We ran LAK on r²SCAN geometries on a Zn atom (bonded to 3 O and 1 H; to 4 O without the defect; 1.93 Å from the defect) at an O vacancy holding one H (charge +1; as H on metal; the missing O was bonded to 1 Ga and 3 Zn; nearest metals Ga at 1.8 Å, Zn at 1.9 Å, Zn at 2.9 Å, Zn at 3.1 Å and Ga at 3.3 Å) in amorphous phase of InGaZnO4 (3 K/ps quench) (remark: such values missed their lab check; a learned potential made the glass; includes a lasting rearrangement of the glass) and found that its quadrupole coupling C_Q of ⁶⁷Zn is 30.7 MHz.